{"compound": "near-interfacial O_i defect in the SiO₂-on-4H-SiC(112̄0) structure", "system": "d = 1.7 Å into a-SiO₂ (interface 1), coordination 1 O + 1 Si for charge 0 and 2 Si for charge -2", "method": "TASK", "remark": "one site in one model; one charge is only metastable; its rebonding leaves an atom further out short of a bond; its depth differs with its charge; the same calculation in HSE06 missed its lab check", "0/-1 trap level above the valence band edge of 4H-SiC [eV]": -0.34}